First-principles data

formula & space group & system & theory & remark & result & experiment \\
\hline
ScZrMnAl$_3$ intermetallic & P6$_3$mc & - & r2SCAN & - & G-modulus 82 GPa; Young's modulus 194 GPa & - \\
BaZr6Sn & Cmcm & - & r2SCAN & - & surface energy of the most stable facet and termination 0.21 J m-2; Φ (lowest-energy face, lowest-energy termination) 1.96 eV & - \\
MgSiN2 & Pmc21 & - & HSE06 & - & electron complexity factor (HSE06) 1; HSE06 electron effective mass along the lightest direction 0.30 m_0; largest principal electron effective mass (HSE06) 0.51 m_0; minimum same-k energy spacing from the lowest conduction band to the next near the conduction band minimum in HSE06 1.79 eV; assured electron Fermi-surface complexity factor N$_v$*K* at the HSE06 level 1; assured m*$_{DOS}$,e (HSE06) 0.39 m_0 & - \\
Sb4Te & C2/m & - & r2SCAN+D4 & - & magnetic moment per atom 0.0 μB/atom & - \\
Co$_3$RhSn$_4$ intermetallic & P$\bar{6}$2m & (10$\bar{1}$0)-oriented surface & r2SCAN & - & surface energy per unit area 1.3 J m-2 & - \\
SrMnP$_2$O$_8$ & C2/m & - & r2SCAN+U & - & computed smallest direct gap 2.14 eV & - \\
Pr$_4$MgNi intermetallic & F$\bar{4}$3m & - & r2SCAN & - & heat of formation -0.1 eV atom⁻¹ & - \\
ZnAl$_2$S$_4$ (zinc aluminum sulfide) & I$\bar{4}$ & - & r2SCAN, averaged at 300 K, over all directions & - & direction-averaged hole mass 1.96 m_0 & - \\
Sr$_7$ZnMn$_{16}$F$_{48}$ (strontium zinc manganese fluoride) & P$\bar{3}$1m & - & HSE06 & - & D$_{calc}$ 3.80 g/cm³; ΔE vs. competing phases 35 meV/atom & - \\
Ta3AlSi5 & C2 & (131) surface & PBEsol & - & surface energy per unit area 2.3 J m-2 & - \\
NbNi$_6$Al intermetallic & P4/mmm & (001)-oriented surface, no spin & r2SCAN & - & surface energy per unit area 2.5 J m-2 & - \\
MgY$_2$B$_4$O$_{10}$ & P2$_1$/c & - & r2SCAN & - & magnetic moment per atom 0.0 μB/atom & - \\
Zr$_7$RhInSn intermetallic & P4/mmm & - & PBEsol & - & magnetic moment per atom 0.0 μB/atom & - \\
YZr$_2$N$_3$ (yttrium zirconium nitride) & P4/nmm & - & r2SCAN & - & mean specific surface energy of the Wulff polyhedron 1.21 J m-2; percentage of total facet area from the dominant form in the equilibrium morphology 56 %; particle flatness (Wulff model) 1.24; elongation ratio of the Wulff shape 1; formation energy of a 5 nm nanoparticle -1.778 eV atom⁻¹ & - \\
Ca$_3$PbS$_4$ (calcium lead sulfide) & P2$_1$/m & - & HSE06 & - & computed E$_g$ 3.2 eV & - \\
BiAsO$_3$ & Pnma & - & r2SCAN+rVV10 & - & D$_{calc}$ 7.14 g/cm³; cohesion energy 4.13 eV atom⁻¹ & - \\
Ca$_3$Sr$_3$Li$_8$Si$_4$N$_{12}$ & P2 & - & HSE06 & - & computed smallest direct gap 3.44 eV; bandgap calculated with spin–orbit coupling (SOC) 3.44 eV & - \\
Co7NiSi16 & Fm-3m & (111) surface, no spin & r2SCAN & - & surface energy per unit area 1.7 J m-2 & - \\
Nd$_2$ThPt$_2$ intermetallic & C2/m & - & r2SCAN & 4f levels left out & computed E$_g$ 0.0 eV & - \\
Li$_2$NH & Pnma & - & HSE06 & - & computed E$_g$ 4.0 eV & - \\
RhZnP & Pnma & (101) surface & r2SCAN & - & work function φ 4.2 eV & - \\
Ba$_3$KSb$_2$BO$_3$ & P$\bar{6}$m2 & - & HSE06 & - & heat of formation -2.0 eV atom⁻¹ & - \\
LiMgTiTaO6 & R3 & - & r2SCAN & - & D$_{calc}$ 5.68 g/cm³; ΔE vs. competing phases 23 meV/atom; cohesion energy 6.37 eV atom⁻¹ & - \\
Ac$_2$O$_2$Te & P$\bar{3}$m1 & - & r2SCAN & - & optical dielectric constant calculated with r2SCAN 5.27 & - \\
Ir$_2$Ca$_5$ICl & I4/mcm & - & PBEsol & - & heat of formation -0.8 eV atom⁻¹ & - \\
Cs$_{10}$Mg$_7$Zn$_3$As$_{10}$ (cesium magnesium zinc arsenide) & P$\bar{4}$m2 & - & r2SCAN+rVV10 & - & D$_{calc}$ 4.62 g/cm³; ΔE vs. competing phases 7 meV/atom; cohesion energy 2.64 eV atom⁻¹ & - \\
ordered BeHf$_{0.5}$Zr$_{0.5}$Te & P2$_1$/m & - & r2SCAN+rVV10 & - & atomic volume 20 Å³ per atom & - \\
Y$_2$C$_2$Te & C2/m & - & r2SCAN+rVV10 & - & heat of formation -1.0 eV atom⁻¹ & - \\
W$_2$N (tungsten nitride) & P6$_3$/mmc & (0001)-oriented surface & r2SCAN & on (0001), next to W & activation barrier E$_a$ for dissociative adsorption of CH$_4$(g) calculated with the r2SCAN functional 1.2 eV; final-state energy for CH$_4$ dissociation onto adjacent sites (r2SCAN) -0.32 eV; transition-state energy E$_{TS}$ for dissociative adsorption of CH$_4$ (r²SCAN) 1.20 eV & - \\
Y$_3$Ni$_2$RhSb$_3$ (yttrium nickel rhodium antimonide) & Imm2 & (110)-oriented surface, no spin & r2SCAN & - & work function φ 3.7 eV & - \\
WC-type NbN & - & - & r2SCAN & - & heat of formation -1.3 eV atom⁻¹ & NbN (phase not stated): formation enthalpy -56.2 kcal/mol (298 K) \\
NaSnN (sodium tin nitride) & P6$_3$mc & - & HSE06 & - & computed smallest direct gap 2.24 eV & - \\